Simulation summary

A Zn atom (bonded to 5 O at 1.91 to 2.43 Å) in low-density a-InGaZnO₄ (ρ = 5.53 g/cm³) (undefected host, quenched structure no. 7) was studied in HSE06 on r2SCAN geometries (remark: such values missed their lab check; a learned potential made the glass; the sign means little, as η is near 1), where its zinc-67 quadrupolar coupling C_Q equals -27.8 MHz.